Computed values

[PBEsol] Ti3Co2Ir3 (P-62m) (remark: doubtful): density of states within about 0.2 eV of the Fermi level = 0.936 states/eV per atom
[r²SCAN+D3(BJ)+SOC] LaAg2Al2 (I4/mmm), +3% uniaxial strain along [110]: density of states within about 0.2 eV of the Fermi level = 0.524 states/eV per atom, energy relative to the unstrained cell = 3.914 meV/atom, uniaxial stress, positive in tension = 1.950 GPa
[HSE06] Ti4AuIn3 (P4/mmm): density of states within about 0.2 eV of the Fermi level = 0.593 states/eV per atom
[HISS] Hf5C (R-3m): density of states within about 0.2 eV of the Fermi level = 0.713 states/eV per atom
[LDA] vanadium(IV) telluride (P-3m1): density of states within about 0.2 eV of the Fermi level = 0.848 states/eV per atom, mean Fermi velocity = 3.038 10⁵ m/s, largest spin moment on one atom = 0.000 μB, spin polarisation near the Fermi level = 34.33 %
[r2SCAN] RuCuGa2 (P4/mmm), in the unit cell of RuIrGa2: density of states within about 0.2 eV of the Fermi level = 0.431 states/eV per atom, mean Fermi velocity = 6.066 10⁵ m/s, Drude plasma energy (mean over directions) = 6.102 eV, Drude plasma energy (in the basal plane) = 6.463 eV, Drude plasma energy (along c) = 5.307 eV, resistivity times mean free path, ρλ (mean over directions) = 9.624 10⁻¹⁶ Ω m²
[HSE06] Ca2Ni (I4/mcm), in the unit cell of Ca2Rh: density of states within about 0.2 eV of the Fermi level = 0.466 states/eV per atom
[WC] Mg2Sc2Pd (I4/mmm): density of states within about 0.2 eV of the Fermi level = 0.705 states/eV per atom
[r²SCAN+SOC] Sr2PtCu3 (R-3m): density of states within about 0.2 eV of the Fermi level = 0.482 states/eV per atom
[r2SCAN] Zn3Ge (Pm-3m): density of states within about 0.2 eV of the Fermi level = 0.320 states/eV per atom, Drude plasma energy (mean over directions) = 10.50 eV, resistivity times mean free path, ρλ (mean over directions) = 6.775 10⁻¹⁶ Ω m²
[r2SCAN] Pd2Ag2Al (I4/mmm), sheared by +3% between the [100] and [001] axes: density of states within about 0.2 eV of the Fermi level = 0.251 states/eV per atom, energy relative to the unstrained cell = 2.595 meV/atom, shear stress = 1.832 GPa
[LDA] HfPtCuIn (F-43m): density of states within about 0.2 eV of the Fermi level = 0.359 states/eV per atom, mean Fermi velocity = 4.703 10⁵ m/s
[r2SCAN] ZrOsSi (P-62m): density of states within about 0.2 eV of the Fermi level = 0.437 states/eV per atom
[TM] Li2MoBr6 (R-3): density of states within about 0.2 eV of the Fermi level = 0.571 states/eV per atom, spin polarisation near the Fermi level = 100 %, largest spin moment on one atom = 1.759 μB
[r²SCAN+rVV10] Cu2ZnPbSe4 (I-42m): density of states within about 0.2 eV of the Fermi level = 0.277 states/eV per atom
[PBEsol] SrAuPdSi2 (I-4m2): density of states within about 0.2 eV of the Fermi level = 0.452 states/eV per atom, shear modulus (Hill average) = 48.13 GPa, Young's modulus (Hill average) = 125.1 GPa, elastic constant C11 = 170.9 GPa, elastic constant C12 = 51.87 GPa, elastic constant C13 = 80.15 GPa
[PBEsol] tricopper silicide (I4/mmm): density of states within about 0.2 eV of the Fermi level = 0.229 states/eV per atom, mean Fermi velocity = 8.888 10⁵ m/s, Drude plasma energy (mean over directions) = 7.114 eV, Drude plasma energy (in the basal plane) = 7.459 eV, Drude plasma energy (along c) = 6.366 eV, resistivity times mean free path, ρλ (mean over directions) = 9.348 10⁻¹⁶ Ω m²
[PBEsol] MnP-type NiSi (Pnma), +4.5% biaxial strain in the (001) plane: density of states within about 0.2 eV of the Fermi level = 0.260 states/eV per atom, energy relative to the unstrained cell = 40.64 meV/atom, mean in-plane stress, positive in tension = 11.16 GPa
[HSE06] TaNi (Cmcm): density of states within about 0.2 eV of the Fermi level = 0.531 states/eV per atom, mean Fermi velocity = 3.320 10⁵ m/s
[SOGGA11] Ba2Y2LiAg3 (I4mm), -1.5% uniaxial strain along [001]: density of states within about 0.2 eV of the Fermi level = 0.983 states/eV per atom, energy relative to the unstrained cell = 1.221 meV/atom, uniaxial stress, positive in tension = -0.641 GPa
[LDA] Sn4CdTe5 (I4), in the unit cell of Sn4GeTe5: density of states within about 0.2 eV of the Fermi level = 0.136 states/eV per atom
[r²SCAN+SOC] TiPtAl (P63/mmc), +1.2% uniaxial strain along [11-20]: density of states within about 0.2 eV of the Fermi level = 0.612 states/eV per atom
[HSE06] TiTaAuC (R3m): density of states within about 0.2 eV of the Fermi level = 0.210 states/eV per atom, mean Fermi velocity = 4.319 10⁵ m/s
[LDA] In2CCl2 (P-3m1): density of states within about 0.2 eV of the Fermi level = 0.082 states/eV per atom